Calculated properties

ZrReSe$_{4}$ (C2/m), ultrathin sheet, number of layers: 2 by HSE06 => WF 5.6 eV
Mg2Cd2S3Te (Cmmm) by GGA-PBEsol => DOS within ~0.4 eV of E$_{F}$ 0.107 states/eV per atom
Ge$_{6}$SSe$_{3}$Te$_{2}$ (P1), substitutional As on the Te site (site 2 of 2), site fraction 1/8 by HSE06 (remark: doubtful: the cell isn't fully relaxed) => theoretical largest energy gap near the Fermi level 0.533 eV, theoretical E$_{LUMO}$ − E$_{HOMO}$ 0.000 eV
Lu$_{3}$ScC$_{3}$ (Cc) by r²SCAN => v$_{t}$ (polycrystal) 2.268 km/s, Θ$_{D}$ (elastic) 305.1 K
Ti2NbMo3N6 (R3), W substituting for Ti (site 1 of 2), 1 in 8 by GGA-PBEsol => DOS within ~0.4 eV of E$_{F}$ 0.355 states/eV per atom
D019 Fe3Ga (P63/mmc), (10-10) surface, 13.2 Å film by r²SCAN => WF 4.7 eV
Mg$_{3}$In$_{2}$Ga$_{3}$ (C2/m) by MACE-MPA-0 (machine-learned potential) => volume per atom 21 A^3/atom
Sc2In3Ga3N8 (Cm), neutral Ga vacancy (site 1 of 3), 32-atom cell by HSE06 (remark: doubtful: the cell, or its vacuum, may be too small for this result) => theoretical largest energy gap near the Fermi level 1.485 eV, theoretical E$_{LUMO}$ − E$_{HOMO}$ 1.485 eV, total spin moment m$_{s}$ of the cell 1 μB, maximum site-projected spin moment 0.285 μB
V$_{2}$AlN (R$\bar{3}$m), neutral N self-interstitial, supercell size: 28 atoms by GGA-PBEsol => DOS within ~0.4 eV of E$_{F}$ 0.791 states/eV per atom
TiSn$_{3}$S$_{2}$Se$_{6}$, substitutional Te on the S site (next to 2 Sn and 1 Ti) in a sheet, Te doping level: 25% by HLE17 (remark: doubtful) => E$_{vac}$ − E$_{CBM}$ 6.9 eV
Ir4MgZnAl2 (I4/mmm) by MACE-MPA-0 (machine-learned potential) => formation energy from the elements -0.6 eV per atom
Y$_{2}$PtSi(010) surface (Amm2), 5.9 Å thick layer by r²SCAN => DOS within ~0.2 eV of E$_{F}$ 0.873 states/eV per atom
SrRu2GeAs (I4mm) by PET-OMAD-S (machine-learned potential) => wavenumber of the lowest-lying optical phonon at the Brillouin zone centre (negative if imaginary) 117.4 cm-1
Pt$_{2}$MgGa$_{2}$ (Cm) by HSE12s+SOC => DOS within ~0.4 eV of E$_{F}$ 0.294 states/eV per atom
CeMo2CSi2 (P4/mmm), As substituting for Si, 1 in 8 by r²SCAN => unit-cell parameter a 4.215 Å, c 5.349 Å, average bond length at the dopant site (5 nearest neighbors) 2.597 Å, relative change in mean atomic volume 0.418 %
CaNiRuGe$_{2}$ (I$\bar{4}$m2), neutral Ni-on-Ge antisite, supercell size: 25 atoms by HSE06 => DOS within ~0.4 eV of E$_{F}$ 0.375 states/eV per atom